Formula & Case & Method & Remark & Result \\
\hline
clean TiN(100) surface & reaction Ru(cymene)(chd) → Ru(cymene)* + chd* (Ru(cymene)(chd) = (1,3-cyclohexadiene)(p-cymene)ruthenium) at a full inhibitor layer of bis(dimethylamino)dimethylsilane (bound by SiMe2(NMe2)2 → SiC4H12N* + C2H6N*; 1.1 per nm²), 1.78 nm² cell, gas at 10 Pa & transition-state theory on rev-vdW-DF2//r2SCAN+rVV10 & not checked against measurements; a by-product's leaving isn't counted; a spectator ligand has slipped on or left its metal; an unconfirmed saddle; other bonds change too; the product can fall back, so it assumes a further step that takes 1 s; with estimated vibrations & log10 of the net rate per site in s⁻¹ at 150 °C, ignoring competing reactions -22.9; log10 of the net rate per site in s⁻¹ at 250 °C, ignoring competing reactions -19.2; log10 of the net rate per site in s⁻¹ at 350 °C, ignoring competing reactions -17.9 \\
bare W(110) & reaction C8H20NSi* → CH2* + C7H18NSi* at a full inhibitor layer of (tert-butyl)(dimethylamino)dimethylsilane (bound by SiMe2(tBu)(NMe2) → SiC8H20N* + ½ H2; 2.0 per nm²), 1.48 nm² cell & RPBE//r2SCAN+rVV10 & r2SCAN+rVV10 missed its lab check on layers' densities and losses; the products may lie far above their lowest places & ΔEr (products adsorbed on the surface) 0.48 eV \\
HfO2 (amorphous, bare surface) & reaction Mo(CO)6 → Mo(CO)5* + CO, 1.19 nm² cell & r2SCAN+rVV10 & one patch of a glass that a learned potential made & gaseous product desorption energy 0.26 eV \\
a-SiO2 substrate with 4.1 Si-CH3 sites per square nanometre & reaction Ru(PhEt)(Et-chd) → Ru(PhEt)* + Et-chd (Ru(PhEt)(Et-chd) = (1-ethyl-1,4-cyclohexadiene)(ethylbenzene)ruthenium), 1.45 nm² cell & HSE06-D3(BJ)//r2SCAN+rVV10 & r2SCAN+rVV10 missed its lab check on barriers; a lower path may exist; from a constrained structure, not a true saddle; may include the release of crowding strain; one patch of a glass that a learned potential made; the slab may have a lower form & reaction barrier from the adsorbed state 2.81 eV; ETS relative to the separated reactants 1.96 eV \\